Simulation summary

B6P2AsSb3 [P3m1], -2.4% biaxial strain in the (10-10) plane by DFT-r2SCAN (remark: without LO-TO splitting) -> top zone-centre optical mode 795 cm-1